r²SCAN gives AsO5Ta in Pnma a calculated minimum direct band gap of 3.69 eV and a calculated band-gap energy (incl. SOC) of 3.62 eV.

r²SCAN predicts that M′-type O4SmTa (remark: 4f levels left out) has a calculated minimum direct band gap of 4.91 eV, a calculated band-gap energy (incl. SOC) of 4.48 eV and a calculated spin-orbit-corrected direct band-gap energy of 4.86 eV. Experimentally, O4SmTa (C2/c) has an optical gap of 3.68 eV (diffuse reflectance).